Crystal; Symmetry; Case; Theory; Theoretical band gap Eg [eV]; experiment
cubic Cs2InBiF6; #225; -; DFT-PBEsol; 1.75; -
tetragonal titania; #136; with the lattice vectors of SnO2; DFT-PBE; 1.48; unstrained TiO2 (rutile, P42/mnm): band gap = 3.0 eV
monoclinic AgCuGeSe3; #8; -; DFT-PBE; 0.00; -
rhombohedral Na2Li2OSe; #166; with the lattice vectors of Na2Li2OTe; HSE06@PBE; 2.00; -
Cd4HfSnO8; P2/m; at 2.5 GPa; HSE06@PBE; 2.46; -
PbZrO3; P4mm; -; revPBE; 2.24; -
rhombohedral ordered K0.8Na0.2Cl; #166; biaxially strained by -1.2% in the (0001) plane; DFT-r2SCAN; 5.69; -
trigonal Mg3CdZn2S6; #156; with the lattice vectors of Mg3CdZn2Se6; revPBE; 1.65; -
HfZrO4; P-4m2; -; GW (G0W0@PBE); 5.88; -
calcite-type zinc carbonate; -; +1.6% equibiaxial strain in (0001), other strain components zero; PBE0@PBE; 6.57; -
orthorhombic ZnPbPSb; #25; with the lattice vectors of ZnSnPSb; r²SCAN+D3(BJ); 0.00; -
palladium ditelluride; -; nanosheet; DFT-r2SCAN; 1.48; -